Simulation summary

[LDA (VWN)] tetragonal CuAl in P4/mmm, lattice fixed to that of TiAl: calculated band gap = 0.0 eV; vs experiment: unstrained CuAl (C2/m): band gap = 0 eV (metallic, no gap)
[r2SCAN] SrZrTe6, sheet: calculated band gap = 0.0 eV
[r2SCAN] orthorhombic KYHf2Se6 in Amm2: calculated band gap = 0.5 eV
[PBE] trigonal ordered Sc0.25In0.5Ga0.25N in P3m1: calculated band gap = 0.8 eV
[LDA] TiSSe, ultrathin sheet, isotropic in-plane strain of +3%: calculated band gap = 0.0 eV
[HSE06@PBE] orthorhombic ordered In0.75Al0.125Ga0.125Se in Amm2: calculated band gap = 0.9 eV
[PBE] CdSiNSb in P3m1, at 1.5 GPa: calculated band gap = 0.0 eV
[PW91] tetragonal LiSbS2 in P4/mmm: calculated band gap = 0.0 eV
[HSE06] rhombohedral ordered Hg0.5Zn0.5Se0.5Te0.5 in R3m, lattice fixed to that of CdZnSeTe: calculated band gap = 0.7 eV
[LDA] orthorhombic calcium zirconate (CaZrO3) in Pnma (remark: doubtful): calculated band gap = 4.0 eV
[GW (G₀W₀@PBE)] orthorhombic thallium chloride (TlCl) in Cmcm: calculated band gap = 3.5 eV; vs experiment: TlCl (Pm-3m): band gap = 3.22 eV (indirect)
[PBE] YScGaN3 in P3m1: calculated band gap = 0.9 eV
[PBEsol] hexagonal K6ZnS4 in P63mc, ε_[11-20] = +0.75%, uniaxial: calculated band gap = 2.0 eV
[HSE06] orthorhombic HfZr2VN4 in Pmm2: calculated band gap = 0.0 eV
[PBE] rutile iron(II) fluoride, uniaxial strain ∥ [100]: +2%, transverse dimensions constant: calculated band gap = 0.4 eV
[LDA] hexagonal Tl3Cl2I in P-6m2: calculated band gap = 1.9 eV